Compound  Symmetry  Functional  Interband ε2 at 3 eV  Interband ε2 at 5 eV
Ca4In3Ge  P4/mmm  r²SCAN  8.5  4.3